Computed values

crystal  symmetry  theory  result
La2RhIr4Ge3  P-4m2  r²SCAN  electric field gradient (EFG) Vzz at lanthanum nuclei 3.26 ×10²¹ V/m²; lanthanum electric field gradient (EFG) asymmetry parameter 0.89; La quadrupolar coupling constant CQ (absolute value) 16.2 MHz; highest La NQR frequency 3.18 MHz; electric field gradient (EFG) Vzz at rhodium nuclei 2.56 ×10²¹ V/m²; rhodium electric field gradient (EFG) asymmetry parameter 0.00
YRhIrGe2  P4/nmm  r²SCAN  electric field gradient (EFG) Vzz at yttrium nuclei 1.36 ×10²¹ V/m²; yttrium electric field gradient (EFG) asymmetry parameter 0.00; electric field gradient (EFG) Vzz at rhodium nuclei -2.19 ×10²¹ V/m²; rhodium electric field gradient (EFG) asymmetry parameter 0.00
Sr-Rh compound SrRh  Cmcm  r²SCAN  electric field gradient (EFG) Vzz at strontium nuclei 2.91 ×10²¹ V/m²; strontium electric field gradient (EFG) asymmetry parameter 0.32; Sr quadrupolar coupling constant CQ (absolute value) 21.5 MHz; highest Sr NQR frequency 3.55 MHz; electric field gradient (EFG) Vzz at rhodium nuclei 7.72 ×10²¹ V/m²; rhodium electric field gradient (EFG) asymmetry parameter 0.35
barium iridium gallium arsenide BaIr₂GaAs  I4mm  r²SCAN  electric field gradient (EFG) Vzz at barium nuclei -13.6 ×10²¹ V/m²; barium electric field gradient (EFG) asymmetry parameter 0.00; Ba quadrupolar coupling constant CQ (absolute value) 77.3 MHz; highest Ba NQR frequency 38.7 MHz; electric field gradient (EFG) Vzz at gallium nuclei 5.76 ×10²¹ V/m²; gallium electric field gradient (EFG) asymmetry parameter 0.00
Li2ReCl6  R-3  r²SCAN+rVV10  electric field gradient (EFG) Vzz at lithium nuclei 0.00 ×10²¹ V/m²; electric field gradient (EFG) Vzz at rhenium nuclei 0.47 ×10²¹ V/m²; rhenium electric field gradient (EFG) asymmetry parameter 0.49; Re quadrupolar coupling constant CQ (absolute value) 21.9 MHz; highest Re NQR frequency 6.29 MHz; electric field gradient (EFG) Vzz at chlorine nuclei 13.8 ×10²¹ V/m²
FrBi(SO4)2  R-3  r²SCAN  electric field gradient (EFG) Vzz at sulfur nuclei -2.86 ×10²¹ V/m²; sulfur electric field gradient (EFG) asymmetry parameter 0.00; S quadrupolar coupling constant CQ (absolute value) 4.80 MHz; highest S NQR frequency 2.40 MHz
ThRu  Cmcm  r²SCAN  electric field gradient (EFG) Vzz at thorium nuclei -35.8 ×10²¹ V/m²; thorium electric field gradient (EFG) asymmetry parameter 0.38; Th quadrupolar coupling constant CQ (absolute value) 2693 MHz; highest Th NQR frequency 786 MHz; electric field gradient (EFG) Vzz at ruthenium nuclei -8.38 ×10²¹ V/m²; ruthenium electric field gradient (EFG) asymmetry parameter 0.40
Ba-La-Ag-Sn compound BaLa₂Ag₂Sn₂  R3̄m  r²SCAN  electric field gradient (EFG) Vzz at barium nuclei -0.94 ×10²¹ V/m²; barium electric field gradient (EFG) asymmetry parameter 0.00; Ba quadrupolar coupling constant CQ (absolute value) 5.35 MHz; highest Ba NQR frequency 2.68 MHz; electric field gradient (EFG) Vzz at lanthanum nuclei -1.28 ×10²¹ V/m²; lanthanum electric field gradient (EFG) asymmetry parameter 0.00
Li₂ZnAt₄  I4̄2m  r²SCAN+rVV10  electric field gradient (EFG) Vzz at lithium nuclei 0.00 ×10²¹ V/m²; electric field gradient (EFG) Vzz at zinc nuclei 0.62 ×10²¹ V/m²; zinc electric field gradient (EFG) asymmetry parameter 0.00; Zn quadrupolar coupling constant CQ (absolute value) 1.84 MHz; highest Zn NQR frequency 0.553 MHz; electric field gradient (EFG) Vzz at astatine nuclei 68.4 ×10²¹ V/m²
thallium cobalt niobium sulfide TlCoNbS₃  P2₁/m  r²SCAN  electric field gradient (EFG) Vzz at thallium nuclei 8.80 ×10²¹ V/m²; thallium electric field gradient (EFG) asymmetry parameter 0.99; electric field gradient (EFG) Vzz at cobalt nuclei 3.80 ×10²¹ V/m²; cobalt electric field gradient (EFG) asymmetry parameter 0.72; Co quadrupolar coupling constant CQ (absolute value) 38.6 MHz; highest Co NQR frequency 7.80 MHz
C2H5N4O3PZn  P21/c  r²SCAN+rVV10  electric field gradient (EFG) Vzz at zinc nuclei -2.99 ×10²¹ V/m²; zinc electric field gradient (EFG) asymmetry parameter 0.93; Zn quadrupolar coupling constant CQ (absolute value) 8.81 MHz; highest Zn NQR frequency 2.36 MHz; electric field gradient (EFG) Vzz at phosphorus nuclei -1.45 ×10²¹ V/m²; phosphorus electric field gradient (EFG) asymmetry parameter 0.76
Ca-Ag compound Ca₄Ag  C2/c  r²SCAN  electric field gradient (EFG) Vzz at silver nuclei 3.20 ×10²¹ V/m²; silver electric field gradient (EFG) asymmetry parameter 0.44
Ca₂Ir₂GeSi  P4mm  r²SCAN  electric field gradient (EFG) Vzz at germanium nuclei -2.29 ×10²¹ V/m²; germanium electric field gradient (EFG) asymmetry parameter 0.00; Ge quadrupolar coupling constant CQ (absolute value) 10.9 MHz; highest Ge NQR frequency 1.81 MHz; electric field gradient (EFG) Vzz at silicon nuclei -0.28 ×10²¹ V/m²; silicon electric field gradient (EFG) asymmetry parameter 0.00
yttrium cobalt copper germanide Y₂CoCuGe₄  Amm2  r²SCAN  electric field gradient (EFG) Vzz at cobalt nuclei 1.07 ×10²¹ V/m²; cobalt electric field gradient (EFG) asymmetry parameter 0.82; Co quadrupolar coupling constant CQ (absolute value) 10.8 MHz; highest Co NQR frequency 2.15 MHz; electric field gradient (EFG) Vzz at copper nuclei -0.33 ×10²¹ V/m²; copper electric field gradient (EFG) asymmetry parameter 0.27
La-Ir-Ga-Sn compound La₂Ir₄Ga₃Sn  P4̄m2  r²SCAN  electric field gradient (EFG) Vzz at lanthanum nuclei 3.12 ×10²¹ V/m²; lanthanum electric field gradient (EFG) asymmetry parameter 0.15; La quadrupolar coupling constant CQ (absolute value) 15.5 MHz; highest La NQR frequency 3.32 MHz; electric field gradient (EFG) Vzz at tin nuclei -6.13 ×10²¹ V/m²; tin electric field gradient (EFG) asymmetry parameter 0.00
Sc-Pd-Pt-Zn compound Sc₂PdPt₂Zn  Ibam  r²SCAN  electric field gradient (EFG) Vzz at scandium nuclei -0.57 ×10²¹ V/m²; scandium electric field gradient (EFG) asymmetry parameter 0.92; Sc quadrupolar coupling constant CQ (absolute value) 3.03 MHz; highest Sc NQR frequency 0.590 MHz; electric field gradient (EFG) Vzz at palladium nuclei -3.37 ×10²¹ V/m²; palladium electric field gradient (EFG) asymmetry parameter 0.20